At the HISS level, an O vacancy near the interface of an amorphous Al<sub>2</sub>O<sub>3</sub> layer on a MoS<sub>2</sub> monolayer (interface 2, depth 4.8 Å into a-Al<sub>2</sub>O<sub>3</sub>, 3 aluminum neighbors) (remark: one site in one model; shallow levels aren't counted; a lower structure may be missing) shows a stable charge across the gap of monolayer MoS2 of 2 e.